Simulation summary

amorphous InGaZnO4 with a low mass density of 5.24 g cm⁻³, Zn atom (neighbours O at 1.84, 1.90 and 1.96 Å; nearest metal In at 2.83 Å; 2.94 Å from the defect) at an O vacancy (charge +2; the missing O was bonded to 1 In, 1 Ga and 1 Zn; nearest metals In at 2.6 Å, Zn at 2.9 Å and Zn at 3.4 Å) by LAK on r2SCAN geometries (remark: such values missed their lab check; a learned potential made the glass; includes a lasting rearrangement of the glass) => ⁶⁷Zn NQCC (C_Q) 49.5 MHz, η_Q 0.54
In-Ga-Zn oxide (amorphous, 1:3:2 metal atomic ratio), Zn atom (bonded to 4 O at 1.92 to 2.02 Å), defect-free, quenched sample 3 by r2SCAN with semicore states (remark: such values missed their lab check; a learned potential made the glass; the sign means little, as η is near 1) => ⁶⁷Zn NQCC (C_Q) -14.6 MHz